Simulation summary

Crystal & Case & Functional & Remark & Result \\
\hline
surface step Ir(CH2CHCH2)3* + O* → Ir(CH2CHCH2)2(CH2CHCH)* + OH* on the (100) face of iridium & - & harmonic transition-state theory on rev-vdW-DF2 & this method missed its lab check on barriers; a lower path, on which other bonds change too, may exist & log10 k_fwd (s⁻¹ per site, unit coverages) at 200 °C 10.5; log10 k_fwd (s⁻¹ per site, unit coverages) at 300 °C 11.0; log10 k_fwd (s⁻¹ per site, unit coverages) at 400 °C 11.3; common logarithm of the rate constant of the back reaction in s⁻¹ per site, at 300 °C and unit coverages -21.9 \\
reaction HCOOH* → HCO* + OH* on Ru(0001) precovered with 1.3 cod per nm² & 1.59 nm² cell, cod: 1,5-cyclooctadiene & harmonic transition-state theory on rev-vdW-DF2 & this method missed its lab check on clean surfaces' barriers & decadic logarithm of the forward rate coefficient in s⁻¹ at 200 °C 10.7; decadic logarithm of the forward rate coefficient in s⁻¹ at 300 °C 10.9; decadic logarithm of the forward rate coefficient in s⁻¹ at 400 °C 11.1; common logarithm of the rate constant of the back reaction in s⁻¹ per site, at 300 °C and unit coverages 6.3 \\
reaction Rh(MeCp)* → Rh* + (MeCp)* on Rh(100) & - & harmonic transition-state theory on RPBE//rev-vdW-DF2 & a ligand is bound by another atom than usual; an adsorbate's ring lies on the surface, and has nearly left its metal & decadic logarithm of the forward rate coefficient in s⁻¹ at 200 °C 11.1; decadic logarithm of the forward rate coefficient in s⁻¹ at 300 °C 11.4; decadic logarithm of the forward rate coefficient in s⁻¹ at 400 °C 11.6 \\